Simulation summary

Within r2SCAN, W5Mo7 in P2/m, #10 is found to have an optical dielectric constant (real part, 633 nm) of 3.9 and an ε″(633 nm) of 30.

MgZrZn in I4mm, #107 was studied in r2SCAN, where its optical dielectric constant (real part, 633 nm) equals -2.3 and its ε″(633 nm) equals 18.

Within r2SCAN, Y2Cu4Ga3Si in P-4m2, #115 is found to have an optical dielectric constant (real part, 633 nm) of -6.8 and an ε″(633 nm) of 15.

Within r2SCAN, BaScB12 in Fm-3m is found to have an optical dielectric constant (real part, 633 nm) of 10 and an ε″(633 nm) of 6.3.

YScIr2 in Cmmm, #65 was studied in r2SCAN, where its optical dielectric constant (real part, 633 nm) equals -9.1 and its ε″(633 nm) equals 9.9.

Within r2SCAN, Ta2NbW in Fm-3m is found to have an optical dielectric constant (real part, 633 nm) of -2.0 and an ε″(633 nm) of 14.

Within r2SCAN, TiNb2B6 in P6/mmm, #191 is found to have an optical dielectric constant (real part, 633 nm) of -10 and an ε″(633 nm) of 17.

Within r2SCAN, La8CuIn2 in C2/m is found to have an optical dielectric constant (real part, 633 nm) of -8.5 and an ε″(633 nm) of 25.

ScNiSn3 in Cmmm, #65 was studied in r2SCAN, where its optical dielectric constant (real part, 633 nm) equals -0.19 and its ε″(633 nm) equals 26.

CaAgAl3 in I4mm, #107 was studied in r2SCAN, where its optical dielectric constant (real part, 633 nm) equals -0.08 and its ε″(633 nm) equals 26.

Mg3Pt12Sb in P4/mmm, #123 was studied in r2SCAN, where its optical dielectric constant (real part, 633 nm) equals -6.0 and its ε″(633 nm) equals 32.

Within r2SCAN, LaRuZnGa2 in P4/mmm, #123 is found to have an optical dielectric constant (real part, 633 nm) of 8.7 and an ε″(633 nm) of 13.